HSE06 predicts that Ga on In's site next to Mg on In's site in bixbyite In2O3 (Ia-3) (charge 0, spin 1/2, on the In site with 6 O at a mean 2.18 Å and the In site with 6 O at a mean 2.19 Å, about C1 symmetry, nucleus: In with 6 O at 2.18 to 2.20 Å, 3.78 Å from the atom with the most spin) (remark: a lower, rearranged state exists) has a ¹¹⁵In nuclear quadrupole coupling constant of 151 MHz, an asymmetry parameter of the electric-field-gradient (EFG) tensor of 0.14, a Voronoi spin population of the atom of -0.002 electrons, a N_s↑ − N_s↓ in the atom's PAW sphere of -0.001 electrons and a p contribution to the site's PAW-sphere spin magnetisation of -0.001 electrons.